Task: estimate the DFT (r2SCAN) result for Cr2CoNi in Pmmm.
Answer: C11 241 GPa, C12 122 GPa, C13 106 GPa, C22 194 GPa, C23 70.2 GPa and C33 150 GPa

Q: What does DFT (r2SCAN) give for V5Si3B in P6_3/mcm, hexagonal?
A: The reflectance (λ = 450 nm) is 45 %, the reflectance (λ = 550 nm) is 51 %, the reflectance (λ = 633 nm) is 53 % and the reflectance (λ = 650 nm) is 54 %.

Q: What does DFT (r2SCAN) give for silver gallium chromium sulfide (AgGaCr4S8) in F-43m, cubic?
A: The bulk/shear modulus ratio is 2.42, the longitudinal sound velocity is 5.83 km/s, the shear wave velocity is 3.01 km/s, the average sound velocity is 3.37 km/s, the Debye temperature TD is 380 K and the minimum lattice thermal conductivity is 0.95 W/m-K.

Task: estimate the DFT (r2SCAN) result for KTaSi3O9 in P-6c2, hexagonal.
Answer: conduction-band density-of-states effective mass 8.6 m0, effective conduction band density of states (300 K) 6.4e+20 cm^-3, E_CB2 − E_CB1 0.00 eV, mh* 2.6 m0, valence-band density-of-states effective mass 6.5 m0 and hole effective density of states (Nv) at 300 K 4.1e+20 cm^-3

Task: estimate the DFT (r2SCAN) result for LiPtGa2 intermetallic in Fm-3m, cubic.
Answer: avg. Bader charge (Li) 0.86 e, avg. Bader charge (Pt) -1.57 e and avg. Bader charge (Ga) 0.36 e

Task: estimate the DFT (r2SCAN) result for BaMg(SeO4)2 in R-3, rhombohedral.
Answer: Ba 5p PDOS per atom integrated over occupied states 6.0, barium 5p band centre (filled states only, valence band top at zero) -10.10 eV, Se 4p PDOS per atom integrated over occupied states 1.4, selenium 4p band centre (filled states only, valence band top at zero) -5.07 eV, O 2p PDOS per atom integrated over occupied states 5.0 and oxygen 2p band centre (filled states only, valence band top at zero) -1.94 eV

Q: What does DFT (r2SCAN) give for praseodymium iron germanide (PrFeGe3) in I4mm, tetragonal (remark: 4f levels left out)?
A: The calculated band-gap energy is 0.00 eV.

Task: estimate the r2SCAN+rVV10 result for SnF2 (tin difluoride) in P-3m1, trigonal.
Answer: principal EFG component Vzz at the F site 9.69 ×10²¹ V/m² and EFG asymmetry parameter η at the F site 0.22

Task: estimate the r2SCAN+rVV10 result for uranium hafnium sulfide (UHfS4) in Imma, orthorhombic.
Answer: principal EFG component Vzz at the Hf site 2.22 ×10²¹ V/m², EFG asymmetry parameter η at the Hf site 0.61, Hf NQCC (absolute value) 181 MHz and highest pure quadrupole resonance frequency of hafnium 37.2 MHz

Q: What does r2SCAN+U give for BaLaBiNiO6 in P1, triclinic?
A: The mh* (5° from b) is 0.77 m0 and the valence-band hole effective mass at an angle of 5° to a is 0.80 m0.

Q: What does DFT (r2SCAN) give for strontium nickel arsenide (SrNi4As2) in R-3m, rhombohedral?
A: The cell volume per atom is 15.5 Å³/atom.

Q: What does DFT (r2SCAN) give for Ba3Pd2Ga2 intermetallic in Immm, orthorhombic?
A: The density of states at the Fermi level is 0.49 per eV per atom.

Task: estimate the DFT (r2SCAN) result for La2AgAu4Al3 in P-4m2.
Answer: density of states at the Fermi level 0.53 per eV per atom

Task: estimate the DFT (r2SCAN) result for molybdenum aluminum germanide (Mo3Al2Ge4) in C2, monoclinic.
Answer: Mo 4d contribution to N(EF) in states per eV per Mo atom 1.27, Al 3p contribution to N(EF) in states per eV per Al atom 0.11, Ge 4s contribution to N(EF) in states per eV per Ge atom 0.019 and Ge 4p contribution to N(EF) in states per eV per Ge atom 0.099

Q: What does r2SCAN+rVV10 give for C20H22N2NiO10S2 in P-1?
A: The elastic shear modulus is 10.1 GPa, the E is 26.0 GPa, the Poisson's ratio σ is 0.29, the ρ_calc is 1.73 g/cm³, the incompressibility K is 17.2 GPa and the universal anisotropy factor AU is 5.8.

Q: What does DFT (r2SCAN) give for sodium scandium bismuth oxide (Na2Sc2Bi2O) in I4/mmm, tetragonal?
A: The density of states at the Fermi level is 0.050 per eV per atom.